[r2SCAN on r2SCAN+rVV10 geometries] bare monoclinic ZrO2(001), surface O atom (bonded to H and 2 Zr; 0.1 Å below the adsorbate-free surface's top heavy atom) beside reacted MeOH (split into CH3O (on Zr) and H (on O)), coverage 0.93 per nm² (remark: the surface is metastable, as it has a lower form; other products may be lower): Bader charge of O (ground state) = -1.31 e, Bader charge of O (with the core hole, counting its charge) = -0.85 e
[r2SCAN on r2SCAN+rVV10 geometries] α-cristobalite SiO2(101) with 4.9 single silanols per nm², surface O atom (bonded to H and Si, and to Co of the adsorbate; level with the adsorbate-free surface's top heavy atom) beside the adsorbed product of the step O-Co(C5H5)* + HCOOH → O-Co(O2CH)* + CpH (earlier: CoCp2 binds at O-H and loses Cp as CpH), coverage 0.61 per nm² (remark: the product may have lower forms): Bader charge of O (ground state) = -1.45 e, Bader charge of O (with the core hole, counting its charge) = -0.89 e
[r2SCAN on r2SCAN+rVV10 geometries] amorphous HfO2 with a surface OH density of 6.7 nm⁻², O atom (in a molecule with no bond to the surface; bonded to H and S; donating an H bond to O) of intact adsorbed MeSO3H, coverage 0.84 per nm² (remark: one small patch, and a learned potential made the glass; at best metastable, as a reacted form is lower): Bader charge of O (ground state) = -1.36 e, Bader charge of O (with the core hole, counting its charge) = -0.79 e, adsorbate's gain of Bader electrons with the core hole (which overstates the charge transfer) = 0.14